DFT results

We ran scalar-relativistic CCSD(T) on an isolated pair of neutral C and Sn atoms (lowest electronic state found, relative to the separate atoms) (remark: not checked against measurements) and found that its E_int at R = 0.15 Å is 9864.4 eV, its E_int at R = 0.2 Å is 5780.0 eV, its E_int at R = 0.25 Å is 3610.1 eV, its E_int at R = 0.3 Å is 2366.4 eV, its E_int at R = 0.35 Å is 1628.3 eV and its E_int at R = 0.4 Å is 1169.2 eV.
We ran scalar-relativistic LDA on a single gas-phase pair of neutral Al and Mo atoms (lowest-energy electronic solution found, vs. two non-interacting atoms) (remark: not checked against measurements) and found that its E_int at R = 0.2 Å is 10068.5 eV, its E_int at R = 0.25 Å is 6177.2 eV, its E_int at R = 0.3 Å is 4024.4 eV, its E_int at R = 0.35 Å is 2770.6 eV, its E_int at R = 0.4 Å is 1992.5 eV and its E_int at R = 0.45 Å is 1458.0 eV.
We ran scalar-relativistic PBE0 on an isolated pair of neutral K and Ag atoms (lowest electronic state found, relative to the separate atoms) (remark: not checked against measurements) and found that its E_int at R = 1.2 Å is 54.20 eV, its E_int at R = 1.3 Å is 36.09 eV, its E_int at R = 1.4 Å is 24.00 eV, its E_int at R = 1.5 Å is 15.92 eV, its E_int at R = 1.6 Å is 10.52 eV and its E_int at R = 1.8 Å is 4.433 eV.
We ran scalar-relativistic MP2 on a single gas-phase pair of neutral Sc and Re atoms (lowest-energy electronic solution found, vs. two non-interacting atoms) (remark: not checked against measurements) and found that its E_int at R = 0.9 Å is 214.6 eV.
We ran scalar-relativistic MP2 on a single gas-phase pair of neutral N and Rh atoms (lowest-energy electronic solution found, vs. two non-interacting atoms) (remark: not checked against measurements) and found that its E_int at R = 0.45 Å is 866.0 eV, its E_int at R = 0.5 Å is 643.8 eV, its E_int at R = 0.6 Å is 356.0 eV, its E_int at R = 0.7 Å is 191.8 eV, its E_int at R = 0.8 Å is 103.0 eV and its E_int at R = 0.9 Å is 54.96 eV.
When a single gas-phase pair of neutral Mn and Nb atoms (lowest-energy electronic solution found, vs. two non-interacting atoms) is calculated with scalar-relativistic Hartree-Fock (remark: not checked against measurements), the E_int at R = 1.2 Å is 40.20 eV, the E_int at R = 1.3 Å is 26.49 eV, the E_int at R = 1.4 Å is 18.02 eV, the E_int at R = 1.5 Å is 12.72 eV, the E_int at R = 1.6 Å is 9.251 eV and the E_int at R = 1.8 Å is 4.997 eV.
When a single gas-phase pair of neutral Cu and Re atoms (lowest-energy electronic solution found, vs. two non-interacting atoms) is calculated with scalar-relativistic Hartree-Fock (remark: not checked against measurements; lacks spin-orbit coupling, which matters here), the E_int at R = 1.6 Å is 12.27 eV, the E_int at R = 1.8 Å is 5.621 eV, the E_int at R = 2 Å is 2.510 eV and the E_int at R = 2.2 Å is 0.998 eV.
When a single gas-phase pair of neutral Be and La atoms (lowest-energy electronic solution found, vs. two non-interacting atoms) is calculated with scalar-relativistic LDA (remark: not checked against measurements), the E_int at R = 0.4 Å is 895.7 eV, the E_int at R = 0.45 Å is 665.4 eV, the E_int at R = 0.5 Å is 500.8 eV, the E_int at R = 0.6 Å is 291.1 eV, the E_int at R = 0.7 Å is 176.8 eV and the E_int at R = 0.8 Å is 113.0 eV.
We ran scalar-relativistic r2SCAN on a single gas-phase pair of neutral La and Hg atoms (lowest-energy electronic solution found, vs. two non-interacting atoms) (remark: not checked against measurements) and found that its E_int at R = 0.9 Å is 572.2 eV, its E_int at R = 1 Å is 358.3 eV and its E_int at R = 1.1 Å is 227.4 eV.
We ran scalar-relativistic MP2 on an isolated pair of neutral Ca and In atoms (lowest electronic state found, relative to the separate atoms) (remark: not checked against measurements) and found that its E_int at R = 2.2 Å is 2.269 eV, its E_int at R = 2.4 Å is 1.048 eV, its E_int at R = 2.6 Å is 0.489 eV and its E_int at R = 2.8 Å is 0.143 eV.
When a single gas-phase pair of neutral Na and Cd atoms (lowest-energy electronic solution found, vs. two non-interacting atoms) is calculated with scalar-relativistic LDA (remark: not checked against measurements), the E_int at R = 1.8 Å is 4.008 eV, the E_int at R = 2 Å is 1.960 eV, the E_int at R = 2.2 Å is 0.867 eV, the E_int at R = 2.4 Å is 0.274 eV, the E_int at R = 2.6 Å is -0.038 eV and the E_int at R = 2.8 Å is -0.190 eV.
When an isolated pair of neutral As and Cd atoms (lowest electronic state found, relative to the separate atoms) is calculated with scalar-relativistic LDA (remark: not checked against measurements), the E_int at R = 0.7 Å is 749.4 eV, the E_int at R = 0.8 Å is 462.3 eV, the E_int at R = 0.9 Å is 286.2 eV, the E_int at R = 1 Å is 176.1 eV, the E_int at R = 1.1 Å is 109.2 eV and the E_int at R = 1.2 Å is 68.51 eV.
When a single gas-phase pair of neutral Kr and In atoms (lowest-energy electronic solution found, vs. two non-interacting atoms) is calculated with scalar-relativistic PBE0 (remark: not checked against measurements), the E_int at R = 0.3 Å is 10499.5 eV, the E_int at R = 0.35 Å is 7142.1 eV, the E_int at R = 0.4 Å is 5049.4 eV, the E_int at R = 0.45 Å is 3556.3 eV, the E_int at R = 0.5 Å is 2575.0 eV and the E_int at R = 0.6 Å is 1465.2 eV.
When a single gas-phase pair of neutral Tc and Sn atoms (lowest-energy electronic solution found, vs. two non-interacting atoms) is calculated with scalar-relativistic LDA (remark: not checked against measurements), the E_int at R = 1.4 Å is 41.96 eV, the E_int at R = 1.5 Å is 26.91 eV, the E_int at R = 1.6 Å is 16.38 eV, the E_int at R = 1.8 Å is 4.097 eV, the E_int at R = 2 Å is -1.391 eV and the E_int at R = 2.2 Å is -3.524 eV.
When a single gas-phase pair of neutral Be and C atoms (lowest-energy electronic solution found, vs. two non-interacting atoms) is calculated with scalar-relativistic LDA (remark: not checked against measurements), the E_int at R = 0.25 Å is 421.9 eV, the E_int at R = 0.3 Å is 280.7 eV, the E_int at R = 0.35 Å is 193.1 eV, the E_int at R = 0.4 Å is 136.9 eV, the E_int at R = 0.45 Å is 100.1 eV and the E_int at R = 0.5 Å is 75.33 eV.
We ran scalar-relativistic PBE0 on an isolated pair of neutral Rb and Pb atoms (lowest electronic state found, relative to the separate atoms) (remark: not checked against measurements; lacks spin-orbit coupling, which matters here) and found that its E_int at R = 1.1 Å is 183.1 eV, its E_int at R = 1.2 Å is 123.4 eV, its E_int at R = 1.3 Å is 84.65 eV, its E_int at R = 1.4 Å is 58.82 eV, its E_int at R = 1.5 Å is 41.22 eV and its E_int at R = 1.6 Å is 29.06 eV.